Calculations on the mean line of the regular O atoms 3 to 5.5 Å from the metal in the amorphous HfO2 in a stack of TiN(111)/amorphous HfO2/TiN(111) with an excess of 5.2 O atoms nm⁻² with PBEsol on r2SCAN geometries (remark: one small model of the interface; the stack has a lower, rebuilt form) yield a standard deviation of the site-resolved initial-state O 1s XPS shifts of 0.26 eV.